Calculated properties

hydrogen-covered silicon (110), loss peak (mostly the Si-H stretch of SiH bonded to Ge and two Si) in the infrared difference spectrum (after less before, reacting groups only, field normal to the surface, 20 cm-1 line width) of the step H* + H* → H2(g) (at two bonded surface atoms (Si-H and Ge-H)), computational cell 1.3 nm² in area
functional: r²SCAN+rVV10
remark: the product may have lower forms
harmonic vibrational frequency: 2152 cm⁻¹